With DFT (r2SCAN), we obtain for neutral hafnium on the scandium site (HfSc) in Hf2 N4 Sc1 Zr1 (P2/m, no. 10) (relative to the pure elements, supercell of 32 atoms) (remark: doubtful) a defect formation energy of 0.92 eV.

Calculations on neutral boron at an interstitial site (Bᵢ) in Al3 Co1 (Cmcm, no. 63) (24-atom cell, Al-rich growth conditions) with rSCAN (remark: doubtful: it includes the strain energy of another functional's geometry) yield a defect formation energy of 2.23 eV.

Calculations on neutral bismuth on the rhodium site (BiRh) in Bi4 Pt2 Rh1 (C2/m, no. 12) (relative to the pure elements, supercell of 28 atoms) with DFT-PBEsol yield a defect formation energy of 2.18 eV.

With MS1, we obtain for a neutral vacancy on the gold sublattice (VAu) in Au2 Mg3 Zn2 (Cmmm, no. 65) (relative to the pure elements, supercell of 28 atoms) (remark: doubtful: it includes the strain energy of another functional's geometry) a defect formation energy of 1.77 eV.

With PET-OMat-S (machine-learned potential), we obtain for a neutral vacancy on the platinum sublattice (VPt) (5-fold site) in Al4 Au1 La2 Pt3 (P4̄m2, no. 115) (relative to the pure elements, supercell of 40 atoms) a defect formation energy of 3.10 eV.

Calculations on a neutral F interstitial in FrAsH (C2/m) (36-atom cell, from the pure elements) with DFT (r2SCAN) yield a defect formation energy of -3.85 eV.

With r2SCAN+SOC, we obtain for a neutral vacancy on the silicon sublattice (VSi) (site 3 of 4) in Mo2 Si3 Ti3 (Amm2, no. 38) (relative to the pure elements, supercell of 32 atoms) (remark: doubtful: it includes the strain energy of another functional's geometry) a defect formation energy of 3.64 eV.

With r2SCAN+D4, we obtain for a neutral vacancy on the chlorine sublattice (VCl) in Cl1 Cs1 H1 O1 Rb1 (Cm, no. 8) (relative to the pure elements, supercell of 30 atoms) a defect formation energy of 4.86 eV.

Calculations on a neutral vacancy on the zinc sublattice (VZn) (6-fold site) in Au9 La1 Zn3 (P1̄, no. 2) (relative to the pure elements, supercell of 26 atoms) with DFT (r2SCAN) yield a defect formation energy of 0.82 eV.

With DFT (r2SCAN), we obtain for a neutral vacancy on the nitrogen sublattice (VN) (next to 6 Hf) in C2 Hf4 N3 Nb1 (C2/m, no. 12) (relative to the pure elements, supercell of 30 atoms) (remark: doubtful: two programs disagree under PBEsol) a defect formation energy of 3.67 eV.

Calculations on a neutral vacancy on the indium sublattice (VIn) (site 1 of 3) in In5 Sn2 (C2/m, no. 12) (28-atom cell, In-rich growth conditions) with DFT-PBEsol yield a defect formation energy of 0.32 eV.

With vdW-DF-cx, we obtain for a neutral vacancy on the silver sublattice (VAg) in Ag1 S2 Y1 (C2/m, no. 12) (relative to the pure elements, supercell of 32 atoms) (remark: doubtful: it includes the strain energy of another functional's geometry) a defect formation energy of 1.00 eV.

With r2SCAN+rVV10, we obtain for a neutral vacancy on the cadmium sublattice (VCd) (site 4 of 4) in Cd4 Hg1 Te6 Zn1 (Cm, no. 8) (relative to the pure elements, supercell of 36 atoms) (remark: doubtful: it includes the strain energy of another functional's geometry) a defect formation energy of 2.73 eV.

With PET-MAD-S 1.6 (machine-learned potential), we obtain for a neutral cadmium self-interstitial (Cdᵢ) in Ca1 Cd2 Cs2 Te4 (C2/m, no. 12) (relative to the pure elements, supercell of 36 atoms) a defect formation energy of 1.37 eV.

Calculations on a neutral Se vacancy (site 2 of 3) in PdNb2Se6 (C2/m) (27-atom cell, from the pure elements) with DFT (LDA) (remark: doubtful: it includes the strain energy of another functional's geometry) yield a defect formation energy of 2.40 eV.

Calculations on a neutral S-on-Zn antisite (site 2 of 6) in Zn2STe (Cm) (36-atom cell, from the pure elements) with DFT (r2SCAN) yield a defect formation energy of 3.01 eV.

Calculations on neutral lithium at an interstitial site (Liᵢ) in americium(III) chloride (P6₃/m, no. 176) (relative to the pure elements, supercell of 24 atoms) with DFT (r2SCAN) (remark: doubtful: the cells may be in different spin or electronic states, so their differences needn't come from the stated change) yield a defect formation energy of -3.88 eV.

With PET-OMat-S (machine-learned potential), we obtain for a neutral vacancy on the zirconium sublattice (VZr) in Hf1 Si8 Ti1 Zr2 (Amm2, no. 38) (relative to the pure elements, supercell of 36 atoms) a defect formation energy of 3.74 eV.

With r2SCAN+D3(BJ), we obtain for a neutral vacancy on the silver sublattice (VAg) (site 3 of 3) in Ag6 Nb1 S8 Ta1 (P4̄m2, no. 115) (relative to the pure elements, supercell of 32 atoms) a defect formation energy of 1.06 eV.

Calculations on a neutral Se interstitial in W3MoS7Se (Pm) (24-atom cell, from the pure elements) with mBEEF (remark: doubtful: it includes the strain energy of another functional's geometry) yield a defect formation energy of 3.36 eV.

Calculations on neutral phosphorus on the gallium site (PGa) in Al3 As3 Ga1 P1 (P3m1, no. 156) (relative to the pure elements, supercell of 32 atoms) with DFT-PBEsol yield a defect formation energy of 2.15 eV.

With DFT-PBEsol, we obtain for a neutral vacancy on the oxygen sublattice (VO) in Ca1 Lu2 O4 (Fd3̄m, no. 227) (relative to the pure elements, supercell of 28 atoms) a defect formation energy of 6.56 eV.

Calculations on a neutral vacancy on the scandium sublattice (VSc) in Mg1 N4 Nb2 Sc1 (P2/m, no. 10) (relative to the pure elements, supercell of 32 atoms) with r2SCAN-L (remark: doubtful: it includes the strain energy of another functional's geometry) yield a defect formation energy of 3.99 eV.

Calculations on a neutral Y vacancy (3-fold site) in Y5Pd2Ag (Fmmm) (32-atom cell, from the pure elements) with DFT (r2SCAN) yield a defect formation energy of 1.87 eV.

With DFT-PBEsol, we obtain for a neutral Nb vacancy in FeNbF6 (Fm-3m) (32-atom cell, from the pure elements) a defect formation energy of 5.52 eV.

Calculations on neutral gallium on the indium site (GaIn) (site 2 of 5) in As4 Ga3 In5 P4 (Cm, no. 8) (relative to the pure elements, supercell of 32 atoms) with SevenNet-0 (machine-learned potential) yield a defect formation energy of -0.26 eV.

Calculations on a neutral vacancy on the sulfur sublattice (VS) (site 2 of 2) in Hg1 S2 Te3 Zn4 (R3m, no. 160) (relative to the pure elements, supercell of 40 atoms) with DFT (r2SCAN) yield a defect formation energy of 3.88 eV.

With PET-OMat-S (machine-learned potential), we obtain for a neutral vacancy on the carbon sublattice (VC) (site 4 of 8) in C8 Mo1 Si3 Ta4 (P3m1, no. 156) (relative to the pure elements, supercell of 48 atoms) a defect formation energy of 0.96 eV.

With DFT (LDA), we obtain for a neutral vacancy on the oxygen sublattice (VO) (next to 1 Ge, 1 Hf and 1 Sn) in Ge2 Hf1 O8 Sn1 (C2/m, no. 12) (relative to the pure elements, supercell of 36 atoms) (remark: doubtful: it includes the strain energy of another functional's geometry) a defect formation energy of 4.74 eV.

Calculations on a neutral Pd-on-Ru antisite in Nb2RuPd5 (Pbam) (32-atom cell, from the pure elements) with DFT-PBEsol yield a defect formation energy of 0.38 eV.

Calculations on neutral hydrogen at an interstitial site (Hᵢ) in Hf1 Mg3 Ni4 (P4/mmm, no. 123) (relative to the pure elements, supercell of 32 atoms) with SevenNet-l3i5 (machine-learned potential) yield a defect formation energy of -0.21 eV.

With mBEEF, we obtain for a neutral vacancy on the aluminum sublattice (VAl) in Al2 As1 Bi1 (I4̄2d, no. 122) (relative to the pure elements, supercell of 32 atoms) (remark: doubtful: it includes the strain energy of another functional's geometry) a defect formation energy of 2.92 eV.